Within ωB97X-D3(BJ), gaseous In(CF3)3 (name: tris(trifluoromethyl)indium) is found to have a distance from central In to ligand C of 2.196 angstrom and a bond angle ∠(C–In–C) of 120 °.

The reaction Y* + 3 F* + Ga(NMe2)3(g) → Y vacancy + YF2(NMe2)(g) + GaF(NMe2)2(g) at a top Y atom (originally bonded to 8 F) on YF3(010) (1.66 nm² cell) was studied in HSE06-D3(BJ)//r²SCAN+rVV10 (remark: r2SCAN+rVV10 missed its lab check on which materials etch), where its overall ΔE per removed atom equals 6.61 eV.